Within r2SCAN+D3(BJ), ZrTiS4 in P-3m1 (-2.25% biaxial strain in the (0001) plane) is found to have a ΔE vs. the undeformed cell of 12.64 meV per atom and a half-trace of the in-plane stress tensor (compression negative) of -4.283 GPa.